## Y$_3$InSb$_4$O$_{16}$ [P2], temperature: 300, carriers: electrons, doping: 19
r2SCAN results
mobility of electrons at 300 K by AMSET along the second-best axis: 80 cm²/(V s)
share of polar phonons in the pure crystal's scattering of electrons at 300 K: 97 %
rate at which polar phonons scatter electrons in the pure crystal at 300 K: 54.9 per ps
mobility with 10¹⁹ electrons per cm³ at 300 K by AMSET: 86 cm²/(V s)
conductivity with 10¹⁹ electrons per cm³ at 300 K by AMSET: 137 S/cm
electrons' deformation potential: 5.3 eV

## rosiaite-type CaSb$_2$O$_6$, temperature: 300, carriers: electrons, doping: 19
r2SCAN results
mobility of electrons at 300 K by AMSET along the second-best axis: 76 cm²/(V s)
share of polar phonons in the pure crystal's scattering of electrons at 300 K: 96 %
rate at which polar phonons scatter electrons in the pure crystal at 300 K: 57.8 per ps
mobility with 10¹⁹ electrons per cm³ at 300 K by AMSET: 64 cm²/(V s)
conductivity with 10¹⁹ electrons per cm³ at 300 K by AMSET: 102 S/cm
peak figure of merit with electrons at 300 K for an assumed lattice: 0.09

## KNa$_2$Cu$_3$P$_2$ [R$\bar{3}$m], temperature: 300, carriers: electrons, doping: 19
r2SCAN results
mobility of electrons at 300 K by AMSET along the second-best axis: 207 cm²/(V s)
share of polar phonons in the pure crystal's scattering of electrons at 300 K: 96 %
mobility with 10¹⁹ electrons per cm³ at 300 K by AMSET: 164 cm²/(V s)
conductivity with 10¹⁹ electrons per cm³ at 300 K by AMSET: 262 S/cm
peak figure of merit with electrons at 300 K for an assumed lattice: 0.77
electrons' deformation potential: 1.9 eV

## calcite-type InBO$_3$, temperature: 300, carriers: electrons, doping: 19
r2SCAN results
mobility of electrons at 300 K by AMSET along the second-best axis: 50 cm²/(V s)
share of polar phonons in the pure crystal's scattering of electrons at 300 K: 96 %
mobility with 10¹⁹ electrons per cm³ at 300 K by AMSET: 52 cm²/(V s)
conductivity with 10¹⁹ electrons per cm³ at 300 K by AMSET: 83 S/cm
peak figure of merit with electrons at 300 K for an assumed lattice: 0.09
electrons' deformation potential: 9.5 eV

## CsLuCdTe3 [Cmcm], temperature: 300, bands: hse06, carriers: electrons, doping: 19
AMSET (r²SCAN's bands fitted to HSE06's, with spin-orbit coupling) results
mobility of electrons at 300 K by AMSET along the second-best axis: 11 cm²/(V s)
share of polar phonons in the pure crystal's scattering of electrons at 300 K: 99 %
rate at which polar phonons scatter electrons in the pure crystal at 300 K: 164.2 per ps
conductivity with 10¹⁹ electrons per cm³ at 300 K by AMSET: 80 S/cm
Seebeck coefficient with 10¹⁹ electrons per cm³ at 300 K by AMSET: -268 μV/K

## InGeSbO$_6$ [P312], temperature: 300, carriers: electrons, doping: 19
r2SCAN results
mobility of electrons at 300 K by AMSET along the second-best axis: 198 cm²/(V s)
share of polar phonons in the pure crystal's scattering of electrons at 300 K: 96 %
rate at which polar phonons scatter electrons in the pure crystal at 300 K: 35.4 per ps
mobility with 10¹⁹ electrons per cm³ at 300 K by AMSET: 160 cm²/(V s)
conductivity with 10¹⁹ electrons per cm³ at 300 K by AMSET: 257 S/cm
peak figure of merit with electrons at 300 K for an assumed lattice: 0.09

## TlIn(BO$_3$)$_2$ [R$\bar{3}$], temperature: 300, carriers: electrons, doping: 19
r2SCAN results
mobility of electrons at 300 K by AMSET along the second-best axis: 40 cm²/(V s)
share of polar phonons in the pure crystal's scattering of electrons at 300 K: 96 %
mobility with 10¹⁹ electrons per cm³ at 300 K by AMSET: 48 cm²/(V s)
conductivity with 10¹⁹ electrons per cm³ at 300 K by AMSET: 77 S/cm
peak figure of merit with electrons at 300 K for an assumed lattice: 0.09
electrons' deformation potential: 9.2 eV

## half-Heusler HfIrSb, temperature: 300, carriers: electrons, doping: 19
r2SCAN results
mobility of electrons at 300 K by AMSET along the second-best axis: 341 cm²/(V s)
share of polar phonons in the pure crystal's scattering of electrons at 300 K: 97 %
rate at which polar phonons scatter electrons in the pure crystal at 300 K: 18.8 per ps
mobility with 10¹⁹ electrons per cm³ at 300 K by AMSET: 315 cm²/(V s)
conductivity with 10¹⁹ electrons per cm³ at 300 K by AMSET: 505 S/cm
peak figure of merit with electrons at 300 K for an assumed lattice: 0.23

## CaMgSn2O6 [R3], temperature: 300, carriers: electrons, doping: 19
r2SCAN results
mobility of electrons at 300 K by AMSET along the second-best axis: 167 cm²/(V s)
share of polar phonons in the pure crystal's scattering of electrons at 300 K: 90 %
rate at which polar phonons scatter electrons in the pure crystal at 300 K: 28.9 per ps
mobility with 10¹⁹ electrons per cm³ at 300 K by AMSET: 110 cm²/(V s)
conductivity with 10¹⁹ electrons per cm³ at 300 K by AMSET: 176 S/cm
peak power factor with electrons at 300 K by AMSET along the best axis: 3.8 μW/(cm K²)

## MgGeTeO$_6$ [P312], temperature: 300, carriers: electrons, doping: 19
r2SCAN results
mobility of electrons at 300 K by AMSET along the second-best axis: 135 cm²/(V s)
share of polar phonons in the pure crystal's scattering of electrons at 300 K: 95 %
rate at which polar phonons scatter electrons in the pure crystal at 300 K: 34.1 per ps
mobility with 10¹⁹ electrons per cm³ at 300 K by AMSET: 87 cm²/(V s)
conductivity with 10¹⁹ electrons per cm³ at 300 K by AMSET: 139 S/cm
peak figure of merit with electrons at 300 K for an assumed lattice: 0.09

## LuSnSbO6 [P312], temperature: 300, carriers: electrons, doping: 19
r2SCAN results
mobility of electrons at 300 K by AMSET along the second-best axis: 91 cm²/(V s)
share of polar phonons in the pure crystal's scattering of electrons at 300 K: 97 %
mobility with 10¹⁹ electrons per cm³ at 300 K by AMSET: 89 cm²/(V s)
conductivity with 10¹⁹ electrons per cm³ at 300 K by AMSET: 143 S/cm
peak figure of merit with electrons at 300 K for an assumed lattice: 0.08
electrons' deformation potential: 6.8 eV